First-principles data

HSE06 on r²SCAN geometries run on InGaZnO4 in a low-density amorphous state at 5.53 g/cm³, O atom (bonded to 1 In, 1 Ga and 1 Zn; 2.76 Å from the defect) at an O vacancy holding two H (charge 0; as two H on metals; the missing O was bonded to 1 Ga and 2 Zn; nearest metals Zn at 1.7 Å, Ga at 2.2 Å, Zn at 2.6 Å, Zn at 3.3 Å and Ga at 3.7 Å) (remark: such values missed their lab check; a learned potential made the glass; includes a lasting rearrangement of the glass) finished: quadrupole coupling C_Q of ¹⁷O = 5.61 MHz
r²SCAN with semicore states run on amorphous ternary oxide containing indium and zinc in a mole ratio of 1 to 2, O atom (bonded to 4 In at 2.11 to 2.32 Å), defect-free quenched configuration #1 (remark: such values missed their lab check; a learned potential made the glass) finished: quadrupole coupling C_Q of ¹⁷O = -2.00 MHz
LAK on r²SCAN geometries run on amorphous 1:4:1 indium-gallium-zinc oxide, O atom (bonded to 2 In and 1 Ga; 2.62 Å from the defect) at an O vacancy holding one H (charge -1; as H on metal; the missing O was bonded to 1 In and 2 Ga; nearest metals Ga at 1.4 Å, In at 1.9 Å, Ga at 2.1 Å, In at 3.4 Å and Ga at 3.5 Å) (remark: such values missed their lab check; a learned potential made the glass; metals trap two of the electrons, and in HSE06 such forms are almost never as stable as charge +1) finished: quadrupole coupling C_Q of ¹⁷O = 4.76 MHz
r²SCAN with semicore states run on amorphous In-Ga-Zn oxide (In:Ga:Zn = 1:3:2), O atom (bonded to 2 In and 2 Zn at 1.91 to 2.18 Å), defect-free, quenched sample 4 (remark: such values missed their lab check; a learned potential made the glass) finished: quadrupole coupling C_Q of ¹⁷O = 3.47 MHz
HSE06 on r²SCAN geometries run on amorphous 4:1:1 indium-gallium-zinc oxide, O atom (bonded to 1 In, 1 Ga and 2 Zn; 3.25 Å from the defect) at interstitial H (charge +1; as a hydroxyl; nearest metals In at 2.3 Å, In at 2.6 Å, Zn at 2.6 Å, In at 2.6 Å and In at 2.8 Å) (remark: such values missed their lab check; a learned potential made the glass) finished: quadrupole coupling C_Q of ¹⁷O = 3.91 MHz
HSE06 on r²SCAN geometries run on amorphous 2:3:1 indium-gallium-zinc oxide, O atom (bonded to 3 In at 2.01 to 2.09 Å), defect-free quenched configuration #1 (remark: such values missed their lab check; a learned potential made the glass) finished: quadrupole coupling C_Q of ¹⁷O = 5.87 MHz
r²SCAN run on amorphous 5:1:6 indium-gallium-zinc oxide, O atom (bonded to 2 In and 1 Zn; 2.39 Å from the defect) at interstitial H (charge +1; as a hydroxyl; nearest metals Zn at 2.5 Å, Zn at 2.6 Å, In at 2.7 Å, In at 3.0 Å and Zn at 3.3 Å) (remark: such values missed their lab check; a learned potential made the glass) finished: quadrupole coupling C_Q of ¹⁷O = 4.39 MHz, field-gradient asymmetry η = 0.52
r²SCAN run on amorphous 2:2:1 indium-gallium-zinc oxide, O atom (bonded to 2 In and 1 Ga; 2.64 Å from the defect) at interstitial H (charge +1; as a hydroxyl; nearest metals Ga at 2.3 Å, Zn at 2.6 Å, Ga at 2.9 Å, In at 3.1 Å and Ga at 3.2 Å) (remark: such values missed their lab check; a learned potential made the glass; includes a lasting rearrangement of the glass) finished: quadrupole coupling C_Q of ¹⁷O = 3.84 MHz, field-gradient asymmetry η = 0.33
LAK on r²SCAN geometries run on amorphous 2:1:2 indium-gallium-zinc oxide, O atom (bonded to 3 In at 2.11 to 2.15 Å), defect-free quenched configuration #1 (remark: such values missed their lab check; a learned potential made the glass) finished: quadrupole coupling C_Q of ¹⁷O = 3.93 MHz
LAK on r²SCAN geometries run on amorphous 3:1:2 indium-gallium-zinc oxide, O atom (bonded to 2 In and 1 Ga at 1.85 to 2.45 Å), defect-free quenched configuration #2 (remark: such values missed their lab check; a learned potential made the glass) finished: quadrupole coupling C_Q of ¹⁷O = -2.91 MHz
LAK on r²SCAN geometries run on amorphous ternary oxide containing indium and gallium in a mole ratio of 1 to 2, O atom (bonded to 2 In and 1 Ga; 2.72 Å from the defect) at an O vacancy holding one H (charge +1; as H on metal; the missing O was bonded to 4 In; nearest metals In at 2.1 Å, In at 2.2 Å, In at 2.3 Å, Ga at 3.3 Å and In at 3.6 Å) (remark: such values missed their lab check; a learned potential made the glass) finished: quadrupole coupling C_Q of ¹⁷O = 5.58 MHz
r²SCAN run on amorphous 1:1:2 indium-gallium-zinc oxide, O atom (bonded to 1 Ga and 2 Zn; 3.69 Å from the defect) at interstitial H (charge +1; as a hydroxyl; nearest metals Ga at 2.5 Å, Zn at 2.6 Å, Zn at 2.6 Å, Ga at 2.7 Å and In at 2.7 Å) (remark: such values missed their lab check; a learned potential made the glass; the sign means little, as η is near 1) finished: quadrupole coupling C_Q of ¹⁷O = -4.28 MHz, field-gradient asymmetry η = 0.97
r²SCAN run on amorphous In-Ga oxide (In:Ga = 3:1), O atom (bonded to 3 In and 1 Ga; to 2 In and 1 Ga without the defect; 2.06 Å from the defect) at an O vacancy (charge +2; the missing O was bonded to 2 In and 2 Ga; nearest metals In at 2.2 Å, Ga at 2.4 Å, In at 2.5 Å, Ga at 2.6 Å and Ga at 3.4 Å) (remark: such values missed their lab check; a learned potential made the glass; includes a lasting rearrangement of the glass) finished: quadrupole coupling C_Q of ¹⁷O = 3.50 MHz, field-gradient asymmetry η = 0.55
LAK on r²SCAN geometries run on amorphous ternary oxide containing gallium and zinc in a mole ratio of 1 to 1, O atom (bonded to 4 Zn; 2.98 Å from the defect) at an O vacancy (charge +2; the missing O was bonded to 2 Ga and 1 Zn; nearest metals Ga at 1.9 Å, Ga at 2.0 Å, Zn at 2.2 Å, Zn at 3.1 Å and Ga at 3.2 Å) (remark: such values missed their lab check; a learned potential made the glass) finished: quadrupole coupling C_Q of ¹⁷O = -2.25 MHz
HSE06 on r²SCAN geometries run on amorphous 2:1:1 indium-gallium-zinc oxide, O atom (bonded to 1 In and 2 Ga; 2.85 Å from the defect) at an O vacancy (charge 0; the missing O was bonded to 1 In, 1 Ga and 1 Zn; nearest metals Ga at 1.4 Å, In at 1.8 Å, Zn at 2.0 Å, In at 3.6 Å and In at 3.8 Å) (remark: such values missed their lab check; a learned potential made the glass) finished: quadrupole coupling C_Q of ¹⁷O = 5.25 MHz
LAK on r²SCAN geometries run on amorphous 4:2:3 indium-gallium-zinc oxide, O atom (bonded to 2 In and 2 Zn; 3.76 Å from the defect) at interstitial H (charge -1; as a hydroxyl; nearest metals Zn at 2.3 Å, Ga at 2.3 Å, Zn at 2.6 Å, Zn at 2.7 Å and In at 2.7 Å) (remark: such values missed their lab check; a learned potential made the glass; metals trap two of the electrons, and in HSE06 such forms are almost never as stable as charge +1) finished: quadrupole coupling C_Q of ¹⁷O = 2.41 MHz